- rhombohedral LaAlO<sub>3</sub>, He<sub>i</sub> migration, path: the lowest for long-range travel, charge 0: DFT-HSE06 (remark: rough, as the host's stress is far from linear; depends on the cell's size; not checked against measurements) activation volume for migration (positive when the barrier increases with pressure) 1.9 Å3, dE_m/dε for in-plane biaxial strain, (001) plane (ε > 0 in tension) -159 meV/%, (∂E<sub>m</sub>/∂ε)_min over orientations, uniaxial stress along [100], tension positive -175 meV/%, upper limit over orientations of the slope of hopping barrier versus tensile strain, uniaxial loading along [100] 35 meV/%
- CuAu-type InGaAs<sub>2</sub>, He<sub>i</sub> migration, an ordered alloy, path: the lowest for long-range travel within one plane, charge 0: DFT-PBEsol (remark: a rival form or path lies close; not checked against measurements) activation volume for migration (positive when the barrier increases with pressure) 2.2 Å3, dE_m/dε for in-plane biaxial strain, (001) plane (ε > 0 in tension) -9 meV/%, (∂E<sub>m</sub>/∂ε)_min over orientations, uniaxial stress along [100] in the tetragonal setting, tension positive -20 meV/%, highest slope of migration energy versus tensile strain among orientations, uniaxial stress along [100] (tetragonal axes) 11 meV/%
- zinc blende InP, Ta<sub>i</sub> migration, path: the lowest for long-range travel, charge +4: DFT-HSE06 (remark: the same calculation in r2SCAN missed its lab check) activation volume for migration (positive when the barrier increases with pressure) 4.7 Å3, dE_m/dε for in-plane biaxial strain, (001) plane (ε > 0 in tension) -19 meV/%, (∂E<sub>m</sub>/∂ε)_min over orientations, uniaxial stress along [110], tension positive -18 meV/%, upper limit over orientations of the slope of hopping barrier versus tensile strain, uniaxial loading along [110] -1 meV/%
- cubic Sc<sub>2</sub>O<sub>3</sub> (space group Ia-3), La<sub>i</sub> migration, path: the lowest for long-range travel, charge +3: DFT-HSE06 (remark: a rival form or path lies close; not checked against measurements) activation volume for migration (positive when the barrier increases with pressure) 7.4 Å3, biaxial strain sensitivity of the activation energy for migration, (001) plane, tension positive, signed minimum over orientations -177 meV/%, highest slope of migration energy vs. tensile biaxial strain in the (001) plane among hop orientations -52 meV/%, (∂E<sub>m</sub>/∂ε)_min over orientations, uniaxial stress along [110], tension positive -84 meV/%, upper limit over orientations of the slope of hopping barrier versus tensile strain, uniaxial loading along [110] 18 meV/%
- alpha-Ti (space group P63/mmc), Pt migration by the vacancy mechanism, path: the lowest for long-range travel within one plane, on Ti's site, paired with a vacancy of Ti: DFT-PBEsol (remark: a rival form or path lies close; this method missed its lab check) activation volume for migration (positive when the barrier increases with pressure) 0.7 Å3, dE_m/dε for in-plane biaxial strain, (001) plane (ε > 0 in tension) -23 meV/%, (∂E<sub>m</sub>/∂ε)_min over orientations, uniaxial stress along [100], tension positive -38 meV/%, upper limit over orientations of the slope of hopping barrier versus tensile strain, uniaxial loading along [100] 56 meV/%
- W (space group Im-3m), migration of the Ta<sub>W</sub>–V<sub>W</sub> pair, path: the lowest for long-range travel: DFT-r2SCAN (remark: the same calculation in PBEsol missed its lab check) activation volume for migration (positive when the barrier increases with pressure) 0.8 Å3, biaxial strain sensitivity of the activation energy for migration, (110) plane, tension positive, signed minimum over orientations -80 meV/%, highest slope of migration energy vs. tensile biaxial strain in the (110) plane among hop orientations 45 meV/%, (∂E<sub>m</sub>/∂ε)_min over orientations, uniaxial stress along [100], tension positive -10 meV/%, upper limit over orientations of the slope of hopping barrier versus tensile strain, uniaxial loading along [100] -4 meV/%
- cubic CaF<sub>2</sub>, O<sub>i</sub> migration, path: the lowest for long-range travel, charge 0: DFT-r2SCAN (remark: a rival form or path lies close; not checked against measurements) activation volume for migration (positive when the barrier increases with pressure) 6.3 Å3, biaxial strain sensitivity of the activation energy for migration, (001) plane, tension positive, signed minimum over orientations -62 meV/%, highest slope of migration energy vs. tensile biaxial strain in the (001) plane among hop orientations -26 meV/%, (∂E<sub>m</sub>/∂ε)_min over orientations, uniaxial stress along [110], tension positive -35 meV/%, upper limit over orientations of the slope of hopping barrier versus tensile strain, uniaxial loading along [110] 21 meV/%
- diamond (C), migration of the N<sub>C</sub>–V<sub>C</sub> pair, path: the lowest for long-range travel, charge -1: DFT-PBEsol (remark: a change of spin could lower the barrier; a rival form or path lies close; the same calculation in r2SCAN missed its lab check) activation volume for migration (positive when the barrier increases with pressure) 0.2 Å3, biaxial strain sensitivity of the activation energy for migration, (001) plane, tension positive, signed minimum over orientations -179 meV/%, highest slope of migration energy vs. tensile biaxial strain in the (001) plane among hop orientations 74 meV/%, (∂E<sub>m</sub>/∂ε)_min over orientations, uniaxial stress along [110], tension positive -325 meV/%, upper limit over orientations of the slope of hopping barrier versus tensile strain, uniaxial loading along [110] 149 meV/%